Calculated properties

SevenNet-0 (machine-learned potential) predicts that the InAlAsSb (11-20) surface (P3m1) (t_film = 8.5 Å) has an E_surf of 0.28 J/m2.
DFT (PBE) gives the (010) surface of TiV3O8 (Immm) (9.7 Å film) an E_surf of 0.35 J/m2.
PET-OMat-S (machine-learned potential) predicts that the (110) surface of W6C5 (C2/m) (13.1 Å film) has an E_surf of 1.84 J/m2.
PET-MAD-S 1.6 (machine-learned potential) gives the (110) surface of HfTi2N3 (I4/mmm) (4.3 Å film) an E_surf of 1.54 J/m2.
DFT (LDA) gives the AlBN2 (11-20) surface (P3m1) (t_film = 8.6 Å) (remark: doubtful: it includes the strain energy of another functional's geometry) an E_surf of 1.23 J/m2.
revTPSS predicts that the Ba2ZnO3 (0 0 1) surface (C2/c) (t_film = 12.4 Å) (remark: doubtful: it includes the strain energy of another functional's geometry) has an E_surf of 0.74 J/m2.
revPBE gives the rock-salt GeC (0 0 1) surface (Fm-3m) (t_film = 10.9 Å) (remark: doubtful: it includes the strain energy of another functional's geometry) an E_surf of 0.43 J/m2.
DFT (PBE) gives the α′-Ag3In (1 1 1) surface (t_film = 7.3 Å) an E_surf of 0.60 J/m2.